Computed values

With RPBE-D3//r2SCAN+rVV10, we obtain for SiCl₄ on clean monoclinic ZrO₂(1̄11) (non-dissociative adsorption, θ = 0.75 nm⁻²) (remark: not checked against measurements; at best metastable, as a reacted form is lower in r2SCAN+rVV10) a binding energy to the surface (negative if bound) of -1.14 eV.
Calculations on the reaction SiF(NCO)(g) + e⁻ → Si(NCO)⁺(g) + F⁻(g) + e⁻ with ωB97M-V//ωB97X-D3(BJ) (remark: not checked against measurements) yield a thermochemical reaction threshold ΔE(0 K) of 9.78 eV.
Calculations on the (N_O + Ge_Y) complex in C-type O₃Y₂ (charge state +4, C1 symmetry) with HSE06 at r2SCAN's lattice yield a mean separation of the defect's nitrogen atom from 2 neighbouring oxygen atoms of 1.441 Å.
With HSE06 at r2SCAN's lattice, we obtain for the (V_Ga + B_Ga) complex in zinc-blende AsGa (space group #216) (charge -3, Cs symmetry, local vibrational mode: the 2nd highest of 3) a harmonic vibrational frequency (64-site supercell, single k-point) of 492 cm⁻¹.
Calculations on randomly placed Si atoms on Co sites in Co (space group P63/mmc) (6.2 per 100 lattice sites, begun with parallel moments) with PBEsol yield a smallest nearest-neighbour separation between silicon atoms of 2.54 Å, a d_min(Si–Co) of 2.35 Å and a smallest nearest-neighbour separation between cobalt atoms of 2.37 Å.
Calculations on gaseous Fe(CO)3⁺ (quartet, cation of: tricarbonyliron) with ωB97X-D3(BJ) yield a zero-point energy of 0.609 eV, an ω_min (harmonic) of 61 cm⁻¹ and a highest ν_harm of 2314 cm⁻¹.
With DD-RSH-CAM, we obtain for the point defect La_Si in alpha-N₄Si₃ (substitutional on Wyckoff letter c (multiplicity 6), nitrogen coordination number 4, mean neighbour distance 1.74 Å) (remark: less sure for a partly filled d or f shell; the carriers may be the host's own; this method missed its lab check) an acceptor level (-1/0) above E_v of 3.09 eV and an acceptor level (-1/0) below E_c of 4.17 eV.
With ωB97M-V//ωB97X-D3(BJ), we obtain for anion dissociation (PH₂(CF₃)⁻ → PH(CF₃) + H⁻, gas phase) (remark: not checked against measurements; the ion is at best metastable) a ΔE_diss(0 K) of 2.12 eV.
Calculations on the transition state in the aqueous cleavage of the Ge-H bond of GeH(GeH3)2-H (a cluster model of germanium) by HF (2 further explicit waters, etchant at 1 mol/L, direct path with no adduct; at this point: Ge-F forms, Ge-H breaks and H transfer) with ωB97M-V/SMD//B3LYP-D4 yield a Ge(central)–H(leaving) Wiberg index of 0.49, an intrinsic atomic orbital partial charge on the central germanium atom of 0.42 e, an IAO-derived partial atomic charge on the H being displaced of -0.25 e and a Wiberg bond index (WBI) for the incipient Ge–F bond of 0.30.
Calculations on the reaction Mo((CH3)3CN)2(N(CH3)2)2(g) + 3 CH3CH(CH3)OH(g) → Mo(s) + 3 CH3C(CH3)O(g) + 4 CH3NCH2(g) + 4 CH4(g) with r2SCAN+rVV10//rev-vdW-DF2 (remark: this method missed its lab check, putting depositions too far uphill) yield a reaction energy (electronic) of 4.53 eV, a reaction Gibbs energy at 200 °C with all gaseous species at partial pressures of 1 bar of -1.53 eV, a reaction Gibbs energy at 300 °C with all gaseous species at partial pressures of 1 bar of -2.64 eV and a reaction Gibbs energy at 400 °C with all gaseous species at partial pressures of 1 bar of -3.73 eV.
With PBEsol, we obtain for the Si vacancy on Si/Zr-terminated CuAl2-type Zr2Si(211) (ideal cut, lowest-energy termination) (remark: not checked against measurements; this ideal face wouldn't be stable in equilibrium) an effective formation energy at 300 °C relative to the stoichiometric bulk crystal of 0.68 eV.
Calculations on Ta(CH3)2 adsorbed on N-terminated ε-TaN(10-11) with RPBE//rev-vdW-DF2 (remark: the same calculation in rev-vdW-DF2 missed its lab check) yield a formation energy relative to Ta(s), CH₄(g) and H₂(g) of 1.17 eV.
With r2SCAN+rVV10, we obtain for the reaction HfI4 → HfI3* + I* at a full inhibitor layer of acetic acid (bound by AcOH → C2H3O2* + ½ H2; 7.4 per nm²), less one molecule per cell, on bare W(110) (1.48 nm² cell) (remark: the inhibitors move aside, over an unknown barrier) a Bader charge on the reacting W atom in the transition state of 0.17 e, a Bader charge on the reacting Hf atom in the transition state of 2.15 e and a Bader charge on the reacting I atom in the transition state of -0.42 e.
Calculations on the elementary step AlCl₃* + ScCl₃* → AlCl₄* + ScCl₂* on Al/Sc-terminated Al₃Sc(111) with rev-vdW-DF2 (remark: this method puts whole depositions too far uphill) yield a reaction energy relative to isolated adsorbed species, without coadsorbate interactions of 1.28 eV.
Calculations on methoxo(methyl)bis(methylcyclopentadienyl)hafnium adsorbed on a full inhibitor layer of butylphosphonic acid (bound by BuPO3H2 + OH* → PC4H10O3* + H2O; 3.4 per nm²) on amorphous SiO₂ surface bearing 4.1 OH groups per nm² (1.45 nm² periodic slab model) with transition-state theory on rev-vdW-DF2//r2SCAN+rVV10 (remark: not checked against measurements; one patch of a glass that a learned potential made; the slab has a lower form; with estimated vibrations) yield an activation energy for molecular desorption from the Arrhenius equation at 250 °C of 0.73 eV, a lg(k_des/s⁻¹), molecular desorption, T = 150 °C of 10.0, a lg(k_des/s⁻¹), molecular desorption, T = 250 °C of 11.7 and a lg(k_des/s⁻¹), molecular desorption, T = 350 °C of 12.8.
Calculations on the surface dissociation step CH₃CCHCCH₃* + * → CH₃CCHCCH₂* + H* on Al/Ir-terminated IrAl(110) with optB88-vdW//rev-vdW-DF2 (remark: the same calculation in rev-vdW-DF2 missed its lab check) yield an activation barrier relative to the adsorbed reactant of 1.22 eV.